Simulation summary

According to r2SCAN, skutterudite LaRu4Sb12 ([001] axis strained uniaxially by +0.75%) has a density ρ of 8.145 g/cm3, an average nearest-neighbour interatomic distance of 2.681 Å, a min. La–1NN distance of 3.504 Å, a first-shell La bond distance (max.) of 3.536 Å and an average strain perpendicular to the loading direction of -0.147 %. According to r2SCAN, As1 S4 Sc4 [C2/m, no. 12] ([100] axis strained uniaxially by +1.5%) has a volume per atom of 20.6 Å³/atom.